With HSE12s, we obtain for TiTaAlC (P-3m1) (remark: doubtful: it includes the strain energy of another functional's geometry) a relative total energy (P63mc phase taken as zero) of 25.63 meV/atom.